Simulation summary

a-C<sub>60</sub>H<sub>40</sub> (mass density 1.737 g cm⁻³) was studied in r2SCAN+rVV10 (remark: a learned potential made the glass; this method failed its lab check; its conductivities tend to be low), where its κ<sub>AF</sub> at 100 K equals 0.351 W m⁻¹ K⁻¹, its κ<sub>AF</sub> at 150 K equals 0.544 W m⁻¹ K⁻¹, its κ<sub>AF</sub> at 200 K equals 0.708 W m⁻¹ K⁻¹, its κ<sub>AF</sub> at 250 K equals 0.843 W m⁻¹ K⁻¹, its κ<sub>AF</sub> at 400 K equals 1.12 W m⁻¹ K⁻¹ and its κ<sub>AF</sub> at 500 K equals 1.23 W m⁻¹ K⁻¹.
amorphous 85.1SiO<sub>2</sub>–8B<sub>2</sub>O<sub>3</sub>–6.9Al<sub>2</sub>O<sub>3</sub> (mol%) was studied in r2SCAN+rVV10 (remark: a learned potential made the glass; this method failed its lab check; its conductivities tend to be low), where its κ<sub>AF</sub> at 600 K equals 1.07 W m⁻¹ K⁻¹.
amorphous Si50H27N13B10 at 1.971 g/cm³ was studied in r2SCAN+rVV10 (remark: a learned potential made the glass; this method failed its lab check; its conductivities tend to be low), where its κ<sub>AF</sub> at 600 K equals 0.607 W m⁻¹ K⁻¹.
Within r2SCAN+rVV10, amorphous 85.7SnO<sub>2</sub>-9.1Ga<sub>2</sub>O<sub>3</sub>-5.1In<sub>2</sub>O<sub>3</sub> (mol%) (remark: a learned potential made the glass; this method failed its lab check; its conductivities tend to be low) is found to have a κ<sub>AF</sub> at 600 K of 0.893 W m⁻¹ K⁻¹.
amorphous 50HfO<sub>2</sub>–27WO<sub>3</sub>–23BaO (mol%) was studied in r2SCAN+rVV10 (remark: a learned potential made the glass; this method failed its lab check; its conductivities tend to be low), where its κ<sub>AF</sub> at 600 K equals 0.594 W m⁻¹ K⁻¹.
amorphous Si93Al7 oxynitride with 72% N was studied in r2SCAN+rVV10 (remark: a learned potential made the glass; this method failed its lab check; its conductivities tend to be low), where its κ<sub>AF</sub> at 100 K equals 0.493 W m⁻¹ K⁻¹, its κ<sub>AF</sub> at 150 K equals 0.798 W m⁻¹ K⁻¹, its κ<sub>AF</sub> at 200 K equals 1.04 W m⁻¹ K⁻¹, its κ<sub>AF</sub> at 250 K equals 1.21 W m⁻¹ K⁻¹, its κ<sub>AF</sub> at 400 K equals 1.53 W m⁻¹ K⁻¹ and its κ<sub>AF</sub> at 500 K equals 1.65 W m⁻¹ K⁻¹.
amorphous 95.3SiO<sub>2</sub>-4.7La<sub>2</sub>O<sub>3</sub> (mol%) was studied in r2SCAN+rVV10 (remark: a learned potential made the glass; the cells have voids; this method failed its lab check; its conductivities tend to be low), where its κ<sub>AF</sub> at 600 K equals 1.06 W m⁻¹ K⁻¹.
Within r2SCAN+rVV10, amorphous Sb15Se51S34 (remark: a learned potential made the glass; this method failed its lab check; its conductivities tend to be low) is found to have a κ<sub>AF</sub> at 600 K of 0.144 W m⁻¹ K⁻¹.
amorphous 57Nb<sub>2</sub>O<sub>5</sub>–43La<sub>2</sub>O<sub>3</sub> (mol%) was studied in r2SCAN+rVV10 (remark: a learned potential made the glass; this method failed its lab check; its conductivities tend to be low), where its κ<sub>AF</sub> at 100 K equals 0.374 W m⁻¹ K⁻¹, its κ<sub>AF</sub> at 150 K equals 0.494 W m⁻¹ K⁻¹, its κ<sub>AF</sub> at 200 K equals 0.578 W m⁻¹ K⁻¹, its κ<sub>AF</sub> at 250 K equals 0.638 W m⁻¹ K⁻¹, its κ<sub>AF</sub> at 400 K equals 0.737 W m⁻¹ K⁻¹ and its κ<sub>AF</sub> at 500 K equals 0.768 W m⁻¹ K⁻¹.
Within r2SCAN+rVV10, amorphous 39.3La<sub>2</sub>O<sub>3</sub>–51.9TiO<sub>2</sub>–8.9Y<sub>2</sub>O<sub>3</sub> (mol%) (remark: a learned potential made the glass; this method failed its lab check; its conductivities tend to be low) is found to have a κ<sub>AF</sub> at 100 K of 0.405 W m⁻¹ K⁻¹, a κ<sub>AF</sub> at 150 K of 0.548 W m⁻¹ K⁻¹, a κ<sub>AF</sub> at 200 K of 0.651 W m⁻¹ K⁻¹, a κ<sub>AF</sub> at 250 K of 0.723 W m⁻¹ K⁻¹, a κ<sub>AF</sub> at 400 K of 0.835 W m⁻¹ K⁻¹ and a κ<sub>AF</sub> at 500 K of 0.869 W m⁻¹ K⁻¹.
Within r2SCAN+rVV10, amorphous 83.5Al<sub>2</sub>O<sub>3</sub>-16.5MgO (mol%) (remark: a learned potential made the glass; this method failed its lab check; its conductivities tend to be low) is found to have a κ<sub>AF</sub> at 600 K of 1.93 W m⁻¹ K⁻¹.
amorphous Ta50Bi30Ti12Nb8 oxide was studied in r2SCAN+rVV10 (remark: a learned potential made the glass; this method failed its lab check; its conductivities tend to be low), where its κ<sub>AF</sub> at 100 K equals 0.323 W m⁻¹ K⁻¹, its κ<sub>AF</sub> at 150 K equals 0.438 W m⁻¹ K⁻¹, its κ<sub>AF</sub> at 200 K equals 0.522 W m⁻¹ K⁻¹, its κ<sub>AF</sub> at 250 K equals 0.585 W m⁻¹ K⁻¹, its κ<sub>AF</sub> at 400 K equals 0.689 W m⁻¹ K⁻¹ and its κ<sub>AF</sub> at 500 K equals 0.722 W m⁻¹ K⁻¹.
a-Y<sub>0.79</sub>Al<sub>0.21</sub>O<sub>1.348</sub>N<sub>0.101</sub> was studied in r2SCAN+rVV10 (remark: a learned potential made the glass; this method failed its lab check; its conductivities tend to be low), where its κ<sub>AF</sub> at 100 K equals 0.479 W m⁻¹ K⁻¹, its κ<sub>AF</sub> at 150 K equals 0.654 W m⁻¹ K⁻¹, its κ<sub>AF</sub> at 200 K equals 0.770 W m⁻¹ K⁻¹, its κ<sub>AF</sub> at 250 K equals 0.848 W m⁻¹ K⁻¹, its κ<sub>AF</sub> at 400 K equals 0.963 W m⁻¹ K⁻¹ and its κ<sub>AF</sub> at 500 K equals 0.997 W m⁻¹ K⁻¹.
amorphous 43.1Al<sub>2</sub>O<sub>3</sub>–19.5Y<sub>2</sub>O<sub>3</sub>–37.4HfO<sub>2</sub> (mol%) was studied in r2SCAN+rVV10 (remark: a learned potential made the glass; this method failed its lab check; its conductivities tend to be low), where its κ<sub>AF</sub> at 600 K equals 1.10 W m⁻¹ K⁻¹.
Within r2SCAN+rVV10, amorphous Ge36P7Se51S6 (remark: a learned potential made the glass; this method failed its lab check; its conductivities tend to be low) is found to have a κ<sub>AF</sub> at 600 K of 0.175 W m⁻¹ K⁻¹.
a-B<sub>64</sub>H<sub>29</sub>N<sub>7</sub> (mass density 2.025 g cm⁻³) was studied in r2SCAN+rVV10 (remark: a learned potential made the glass; this method failed its lab check; its conductivities tend to be low), where its κ<sub>AF</sub> at 600 K equals 1.38 W m⁻¹ K⁻¹.
amorphous Nb35Si7Te58 oxide was studied in r2SCAN+rVV10 (remark: a learned potential made the glass; this method failed its lab check; its conductivities tend to be low), where its κ<sub>AF</sub> at 600 K equals 0.673 W m⁻¹ K⁻¹.
Within r2SCAN+rVV10, amorphous 50Al<sub>2</sub>O<sub>3</sub>–19.5P<sub>2</sub>O<sub>5</sub>–30.5SiO<sub>2</sub> (mol%) (remark: a learned potential made the glass; this method failed its lab check; its conductivities tend to be low) is found to have a κ<sub>AF</sub> at 600 K of 1.24 W m⁻¹ K⁻¹.
Within r2SCAN+rVV10, amorphous Hf46Zr29Ba25 oxide (remark: a learned potential made the glass; this method failed its lab check; its conductivities tend to be low) is found to have a κ<sub>AF</sub> at 600 K of 0.752 W m⁻¹ K⁻¹.
Within r2SCAN+rVV10, amorphous 59.6ZnO-24.2In<sub>2</sub>O<sub>3</sub>-16.1SnO<sub>2</sub> (mol%) (remark: a learned potential made the glass; this method failed its lab check; its conductivities tend to be low) is found to have a κ<sub>AF</sub> at 100 K of 0.465 W m⁻¹ K⁻¹, a κ<sub>AF</sub> at 150 K of 0.603 W m⁻¹ K⁻¹, a κ<sub>AF</sub> at 200 K of 0.698 W m⁻¹ K⁻¹, a κ<sub>AF</sub> at 250 K of 0.762 W m⁻¹ K⁻¹, a κ<sub>AF</sub> at 400 K of 0.858 W m⁻¹ K⁻¹ and a κ<sub>AF</sub> at 500 K of 0.886 W m⁻¹ K⁻¹.
Within r2SCAN+rVV10, a-Ge<sub>5</sub>Te<sub>52</sub>Se<sub>43</sub> (remark: a learned potential made the glass; this method failed its lab check; its conductivities tend to be low) is found to have a κ<sub>AF</sub> at 600 K of 0.132 W m⁻¹ K⁻¹.
Within r2SCAN+rVV10, amorphous Si84Ca16 oxynitride with 18% N (remark: a learned potential made the glass; this method failed its lab check; its conductivities tend to be low) is found to have a κ<sub>AF</sub> at 600 K of 1.10 W m⁻¹ K⁻¹.
a-Ge<sub>29</sub>Sb<sub>7</sub>Te<sub>64</sub> was studied in r2SCAN+rVV10 (remark: a learned potential made the glass; this method failed its lab check; its conductivities tend to be low), where its κ<sub>AF</sub> at 100 K equals 0.131 W m⁻¹ K⁻¹, its κ<sub>AF</sub> at 150 K equals 0.136 W m⁻¹ K⁻¹, its κ<sub>AF</sub> at 200 K equals 0.138 W m⁻¹ K⁻¹, its κ<sub>AF</sub> at 250 K equals 0.139 W m⁻¹ K⁻¹, its κ<sub>AF</sub> at 400 K equals 0.140 W m⁻¹ K⁻¹ and its κ<sub>AF</sub> at 500 K equals 0.140 W m⁻¹ K⁻¹.
Within r2SCAN+rVV10, amorphous Si43Se57 (remark: a learned potential made the glass; this method failed its lab check; its conductivities tend to be low) is found to have a κ<sub>AF</sub> at 600 K of 0.188 W m⁻¹ K⁻¹.
Within r2SCAN+rVV10, amorphous 42.9Ta<sub>2</sub>O<sub>5</sub>–45.7ZrO<sub>2</sub>–11.4BaO (mol%) (remark: a learned potential made the glass; this method failed its lab check; its conductivities tend to be low) is found to have a κ<sub>AF</sub> at 100 K of 0.386 W m⁻¹ K⁻¹, a κ<sub>AF</sub> at 150 K of 0.529 W m⁻¹ K⁻¹, a κ<sub>AF</sub> at 200 K of 0.635 W m⁻¹ K⁻¹, a κ<sub>AF</sub> at 250 K of 0.713 W m⁻¹ K⁻¹, a κ<sub>AF</sub> at 400 K of 0.841 W m⁻¹ K⁻¹ and a κ<sub>AF</sub> at 500 K of 0.882 W m⁻¹ K⁻¹.
Within r2SCAN+rVV10, a-Si<sub>12</sub>Ge<sub>8</sub>Te<sub>80</sub> (remark: a learned potential made the glass; this method failed its lab check; its conductivities tend to be low) is found to have a κ<sub>AF</sub> at 100 K of 0.113 W m⁻¹ K⁻¹, a κ<sub>AF</sub> at 150 K of 0.116 W m⁻¹ K⁻¹, a κ<sub>AF</sub> at 200 K of 0.117 W m⁻¹ K⁻¹, a κ<sub>AF</sub> at 250 K of 0.118 W m⁻¹ K⁻¹, a κ<sub>AF</sub> at 400 K of 0.118 W m⁻¹ K⁻¹ and a κ<sub>AF</sub> at 500 K of 0.119 W m⁻¹ K⁻¹.
amorphous Ge44Zr31Nb18Si7 oxide was studied in r2SCAN+rVV10 (remark: a learned potential made the glass; this method failed its lab check; its conductivities tend to be low), where its κ<sub>AF</sub> at 600 K equals 0.868 W m⁻¹ K⁻¹.
Within r2SCAN+rVV10, amorphous Al53La47 oxide (remark: a learned potential made the glass; this method failed its lab check; its conductivities tend to be low) is found to have a κ<sub>AF</sub> at 100 K of 0.391 W m⁻¹ K⁻¹, a κ<sub>AF</sub> at 150 K of 0.544 W m⁻¹ K⁻¹, a κ<sub>AF</sub> at 200 K of 0.652 W m⁻¹ K⁻¹, a κ<sub>AF</sub> at 250 K of 0.728 W m⁻¹ K⁻¹, a κ<sub>AF</sub> at 400 K of 0.849 W m⁻¹ K⁻¹ and a κ<sub>AF</sub> at 500 K of 0.886 W m⁻¹ K⁻¹.
amorphous Ge38In9Se53 was studied in r2SCAN+rVV10 (remark: a learned potential made the glass; this method failed its lab check; its conductivities tend to be low), where its κ<sub>AF</sub> at 100 K equals 0.181 W m⁻¹ K⁻¹, its κ<sub>AF</sub> at 150 K equals 0.195 W m⁻¹ K⁻¹, its κ<sub>AF</sub> at 200 K equals 0.201 W m⁻¹ K⁻¹, its κ<sub>AF</sub> at 250 K equals 0.204 W m⁻¹ K⁻¹, its κ<sub>AF</sub> at 400 K equals 0.207 W m⁻¹ K⁻¹ and its κ<sub>AF</sub> at 500 K equals 0.208 W m⁻¹ K⁻¹.
Within r2SCAN+rVV10, amorphous Ge45Sb11Se29Te15 (remark: a learned potential made the glass; this method failed its lab check; its conductivities tend to be low) is found to have a κ<sub>AF</sub> at 100 K of 0.166 W m⁻¹ K⁻¹, a κ<sub>AF</sub> at 150 K of 0.176 W m⁻¹ K⁻¹, a κ<sub>AF</sub> at 200 K of 0.181 W m⁻¹ K⁻¹, a κ<sub>AF</sub> at 250 K of 0.183 W m⁻¹ K⁻¹, a κ<sub>AF</sub> at 400 K of 0.185 W m⁻¹ K⁻¹ and a κ<sub>AF</sub> at 500 K of 0.185 W m⁻¹ K⁻¹.
amorphous Si67La33 oxynitride with 39% N was studied in r2SCAN+rVV10 (remark: a learned potential made the glass; this method failed its lab check; its conductivities tend to be low), where its κ<sub>AF</sub> at 600 K equals 0.860 W m⁻¹ K⁻¹.
a-Ag<sub>5</sub>Se<sub>95</sub> was studied in r2SCAN+rVV10 (remark: a learned potential made the glass; this method failed its lab check; its conductivities tend to be low), where its κ<sub>AF</sub> at 100 K equals 0.136 W m⁻¹ K⁻¹, its κ<sub>AF</sub> at 150 K equals 0.142 W m⁻¹ K⁻¹, its κ<sub>AF</sub> at 200 K equals 0.144 W m⁻¹ K⁻¹, its κ<sub>AF</sub> at 250 K equals 0.145 W m⁻¹ K⁻¹, its κ<sub>AF</sub> at 400 K equals 0.146 W m⁻¹ K⁻¹ and its κ<sub>AF</sub> at 500 K equals 0.147 W m⁻¹ K⁻¹.